First-principles data

We ran MACE-MPA-0 (machine-learned potential) on Ge₂SnSiO₈ (space group Immm) and found that its polycrystalline shear modulus in the Voigt-Reuss-Hill approximation is 114.8 GPa, its Hill-averaged Young's modulus is 290.9 GPa, its Poisson's ratio (Voigt–Reuss–Hill average) is 0.267, its isotropic aggregate V_P is 7.886 km s⁻¹, its v_t (polycrystal) is 4.449 km s⁻¹ and its Debye temperature from elastic wave velocities is 683.5 K.
When PdSi (space group Pmmn) is calculated with PET-OMat-S (machine-learned potential), the heat of formation is -0.49 eV per atom. As measured, PdSi (Pnma) has a formation enthalpy of -54 kJ/mol, or -0.28 eV/atom.
We ran r2SCAN on PtNi2Al3 (space group Fmm2) (-2.4% uniaxial strain along [100]) and found that its a is 4.625 Å, its b-axis length is 8.339 Å, its cell parameter along the c axis is 8.211 Å, its ρ is 8.252 g cm⁻³, its mean nearest-neighbour (NN) spacing is 2.399 Å and its min. Al–1NN distance is 2.418 Å.
We ran PBE on Al₃Ga₂ (space group C2/m) (-2.4% biaxial strain in the (001) plane) and found that its a is 9.267 Å, its b-axis length is 2.875 Å, its cell parameter along the c axis is 7.169 Å, its ρ is 4.318 g cm⁻³, its mean nearest-neighbour (NN) spacing is 2.794 Å and its min. Ga–1NN distance is 2.786 Å.
When Mg4SnSiO8 (space group F-43m) is calculated with rigid-ion Morse (force field) (remark: without LO-TO splitting), the top zone-centre optical mode is 894 cm-1.
We ran HSE06@PBE on AsAlO₃ (space group R3m) (at 6 GPa) and found that its theoretical min. direct gap is 5.647 eV.
We ran PBEsol on Al5InGa2Sb2As6 (space group Pm) (+2% uniaxial strain along [010]) and found that its atomic volume is 25.2 Å^3/atom.
We ran PBE on Te₂Ta₂O₉ (space group Fdd2) (remark: doubtful: it includes the strain energy of another functional's geometry) and found that its heat of formation is -1.90 eV per atom.
When NbTa₂C₃ (space group P-6) is calculated with PW91 (remark: doubtful: it includes the strain energy of another functional's geometry), the heat of formation is -0.16 eV per atom.
We ran MS2 on ScLaO₃ (space group P3m1) (remark: doubtful: it includes the strain energy of another functional's geometry) and found that its heat of formation is -3.40 eV per atom.
We ran PBEsol on Sn₄Cu₃Au (space group P-6m2) (+3.6% shear strain between [1-100] and [0001]) and found that its mean nearest-neighbour (NN) spacing is 2.588 Å, its min. Au–1NN distance is 2.648 Å and its longest Au–neighbour distance in the first coordination sphere is 2.858 Å.
When PtTe (space group R-3m) (+1.5% biaxial strain in the (0001) plane, other dimensions held) is calculated with rev-vdW-DF2, the electronic DOS in a window of about ±0.2 eV centered on the Fermi energy is 0.492 states/eV per atom, the average v_F is 7.515 10⁵ m/s, the strain energy is 6.567 meV per atom and the average in-plane stress (tensile positive) is 2.911 GPa.